* amorphous SiO2 with 4.1 OH/nm², MoCl5 adsorbed on a full inhibitor layer of (dimethylamino)trimethylsilane (bound by SiMe3(NMe2) + H* → SiC3H9* + C2H7N; 2.8 per nm²), 1.45 nm² surface unit cell: transition-state theory on rev-vdW-DF2//r2SCAN+rVV10 (remark: not checked against measurements; one patch of a glass that a learned potential made; the slab has a lower form; with estimated vibrations) log10 of the first-order rate constant for molecular desorption in s⁻¹ at 250 °C 13.0